Simulation summary

1. TaIr$_3$Al$_2$ (P4/mmm): r²SCAN shear modulus 149 GPa, tensile modulus 377 GPa
2. La4Pt3 (R-3c): r²SCAN shear modulus 16 GPa, tensile modulus 44 GPa
3. Sc$_4$AsTe$_3$ (P6$_3$/mmc): r2SCAN+rVV10 shear modulus 46 GPa, tensile modulus 114 GPa
4. Pd12Au3Sb (Im-3m): r²SCAN shear modulus 37 GPa, tensile modulus 103 GPa